Calculations on GaPHCl [P-3m1] with r2SCAN+rVV10 yield a ΔHf of -0.60 eV/atom. Calculations on a (0001) slab of Sc2AuB3 (scandium gold boride) [P-3m1, no. 164] with DFT-r2SCAN yield an E_vac − EF of 3.91 eV. With DFT-r2SCAN, we obtain for Ni11Ru11Al20Te2 (nickel ruthenium aluminum telluride) [P-4m2, no. 115] a V/N of 13.6 Å³ per atom. With DFT-r2SCAN, we obtain for PbCu16Zn8Si7Te32(1 1 0) surface [P-42m, no. 111] a surface energy σ of 0.40 J/m2.